First-principles data

PET-OMat-S+D3(BJ) (machine-learned potential) predicts that a (010)-oriented surface of InAlPAs [Pm, No. 6] (thickness t = 18.4 Å) has a γ_surf of 0.82 J/m². PET-OMat-S (machine-learned potential) predicts that a (11-20)-oriented surface of vanadium selenide (VSe) [P6_3/mmc, No. 194] (thickness t = 5.5 Å) (remark: not the ground state) has a γ_surf of 0.75 J/m². SevenNet-l3i5 (machine-learned potential) predicts that a (001)-oriented surface of FeB-type TiB (thickness t = 4.5 Å) has a γ_surf of 2.61 J/m². PBE predicts that the (10-10) surface of wurtzite InN [P63mc] (12.2 Å film) (remark: doubtful: it includes the strain energy of another functional's geometry) has a γ_surf of 1.29 J/m². PBE predicts that a (10-10)-oriented surface of scandium aluminum oxide (ScAl3O6) [P-3m1, No. 164] (thickness t = 10.9 Å) has a γ_surf of 1.10 J/m². LDA predicts that the (010) surface of AlGaAs2 [Cm] (7.9 Å film) has a γ_surf of 0.76 J/m². r2SCAN gives a (111)-oriented surface of Mg3Sc intermetallic [Pm-3m, No. 221] (thickness t = 5.2 Å) (remark: doubtful: it includes the strain energy of another functional's geometry) a γ_surf of 0.91 J/m². SevenNet-0 (machine-learned potential) predicts that the (100) surface of MgZnF4 [Cmmm] (16.8 Å film) has a γ_surf of 0.45 J/m². r2SCAN gives the (0001) surface of α-Al2O3 [R-3c] (10.8 Å film) (remark: doubtful: it includes the strain energy of another functional's geometry) a γ_surf of 1.88 J/m². In the lab, Al2O3 (R-3c) shows a mean surface energy of 1 J/m² (from equilibrium with liquid nickel, sessile drop). WC predicts that the (010) surface of SiGe2N4 [P21/m] (7.6 Å film) (remark: doubtful: it includes the strain energy of another functional's geometry) has a γ_surf of 2.32 J/m². LDA gives a (100)-oriented surface of Mg2Hg intermetallic [Pnma, No. 62] (thickness t = 12.2 Å) a γ_surf of 1.05 J/m². PET-OMat-S (machine-learned potential) gives a (001)-oriented surface of OsSbSe [P2_1/c, No. 14] (thickness t = 11.8 Å) a γ_surf of 1.09 J/m². PBE gives the (100) surface of C11b Cr2Al [I4/mmm] (8.9 Å film) (remark: doubtful) a γ_surf of 2.83 J/m². rev-vdW-DF2 predicts that the (100) surface of HfO2 [P42/nmc] (7.2 Å film) (remark: doubtful: it includes the strain energy of another functional's geometry) has a γ_surf of 1.35 J/m². PBE gives a (001)-oriented surface of zirconium platinum silicide (ZrPtSi) [Pnma, No. 62] (thickness t = 15.2 Å) a γ_surf of 2.32 J/m². PET-OMAD-S (machine-learned potential) gives a (110)-oriented surface of NbW4 intermetallic [I4/mmm, No. 139] (thickness t = 9.0 Å) a γ_surf of 3.23 J/m². PBE predicts that a (11-20)-oriented surface of rhombohedral LaGaO3 [R-3c, No. 167] (thickness t = 5.6 Å) has a γ_surf of 0.78 J/m². BLYP predicts that a (110)-oriented surface of gupeiite (Fe3Si) (thickness t = 3.9 Å) (remark: doubtful: it includes the strain energy of another functional's geometry) has a γ_surf of 1.59 J/m². SevenNet-0 (machine-learned potential) gives a (010)-oriented surface of AlBN2 [Cm, No. 8] (thickness t = 5.4 Å) a γ_surf of 1.39 J/m². MACE-MPA-0 (machine-learned potential) predicts that the (110) surface of rock-salt TiC [Fm-3m] (9.1 Å film) has a γ_surf of 3.44 J/m². In experiments on TiC (Fm-3m), the mean surface energy is 1.19 J/m² (polycrystal). PBEsol predicts that a (100)-oriented surface of WGeSi [I4mm, No. 107] (thickness t = 6.5 Å) has a γ_surf of 2.60 J/m². PBE+D4 predicts that the (11-20) surface of KNaI2 [R-3m] (4.7 Å film) (remark: doubtful: it includes the strain energy of another functional's geometry) has a γ_surf of 0.20 J/m². r2SCAN gives the (100) surface of In5P3Bi2 [I-4m2] (8.8 Å film) (remark: doubtful: it includes the strain energy of another functional's geometry) a γ_surf of 0.44 J/m². PBE gives a (110)-oriented surface of W (thickness t = 6.8 Å) a γ_surf of 3.37 J/m². Measurements on W (Im-3m) find a mean surface energy of 2.8 J/m² (crystal-vapor). PET-OMat-S (machine-learned potential) gives the (11-20) surface of InAl4Sb5 [R3m] (8.8 Å film) a γ_surf of 0.48 J/m². r2SCAN predicts that the (11-20) surface of hexagonal FeTe [P63/mmc] (4.0 Å film) (remark: doubtful: it includes the strain energy of another functional's geometry) has a γ_surf of 0.19 J/m². PBE predicts that a (11-20)-oriented surface of VGe2Sb [R3m, No. 160] (thickness t = 5.4 Å) (remark: doubtful: it includes the strain energy of another functional's geometry) has a γ_surf of 0.48 J/m². PBEsol predicts that a (110)-oriented surface of zincblende HfC (thickness t = 5.4 Å) (remark: doubtful: it includes the strain energy of another functional's geometry) has a γ_surf of 2.15 J/m². Measurements on HfC (phase not stated) find a mean surface energy of 2.13 J/m² (1723 K, multiphase equilibrium). RPBE gives a (010)-oriented surface of PdCuSn2 intermetallic [Pnnm, No. 58] (thickness t = 7.0 Å) (remark: doubtful: it includes the strain energy of another functional's geometry) a γ_surf of 0.80 J/m². PET-MAD-S 1.6 (machine-learned potential) predicts that the (11-20) surface of ZrNbC2 [R-3m] (8.1 Å film) has a γ_surf of 3.42 J/m². PBEsol predicts that the (010) surface of MgCd3O4 [Amm2] (4.3 Å film) has a γ_surf of 2.13 J/m². PBEsol predicts that the (110) surface of Si3C2Ge [C2221] (4.5 Å film) has a γ_surf of 1.31 J/m².